Cl on O's site next to Cl on O's site in alpha-Al2O3 [R-3c] (charge +1, spin 1/2, about C1 symmetry, nucleus: Cl with 3 Al at 2.13 to 2.28 Å, part of the defect, 2.86 Å from the atom with the most spin) was studied in r2SCAN on HSE06 geometries (remark: this charge is never the stable one), where its quadrupole coupling eQVzz/h of ³⁵Cl equals -17.2 MHz and its net spin on the atom (in its Voronoi cell) equals 0.000 electrons.
Within DD-PBE0 on HSE06 geometries, a pair made of a nitrogen substitutional on carbon and a chlorine substitutional on carbon in 4H-silicon carbide (4H polytype, charge +1, spin 1/2, on the hexagonal site of C and the hexagonal site of C, about C1 symmetry, nucleus: Cl with 3 Si at 2.21 to 2.43 Å, part of the defect, 2.43 Å from the atom with the most spin) is found to have a quadrupole coupling eQVzz/h of ³⁵Cl of 21.8 MHz and a net spin on the atom (in its Voronoi cell) of 0.020 electrons.
Within DD-PBE0 on HSE06 geometries, a pair made of a silicon substitutional on zirconium and a chlorine substitutional on oxygen in monoclinic zirconium dioxide (charge 0, spin 1/2, on the O site with 3 Zr at a mean 2.09 Å, about C1 symmetry, nucleus: Cl with 1 Si at 2.35 Å, 2 Zr at 2.54 Å and 1 O at 2.70 Å, part of the defect, 2.54 Å from the atom with the most spin) (remark: this charge is never the stable one) is found to have a quadrupole coupling eQVzz/h of ³⁵Cl of -20.7 MHz and a net spin on the atom (in its Voronoi cell) of 0.009 electrons.